Calculated properties

SnSe2, Bi substituting for Se in a sheet, 1 out of 24
functional: PET-MAD-S 1.6 (machine-learned potential)
substitution energy E_sub: 1.88 eV

TlCuF3 [I4/mcm], (100) surface, 5.9 Å film
functional: r²SCAN
remark: doubtful
density of states within about 0.2 eV of the Fermi energy: 0.236 states/eV per atom

La2PoTe [P4/mmm]
functional: LDA
density of states within about 0.4 eV of the Fermi energy: 0.791 states/eV per atom

Zn2Cd2SSe3 [R3m], Te substituting for Se (next to 4 Zn), 1 out of 12
functional: DD-r²SCANH
theoretical maximum bandgap in the neighbourhood of the Fermi energy: 2.003 eV
theoretical energy gap between occupied and unoccupied states: 2.003 eV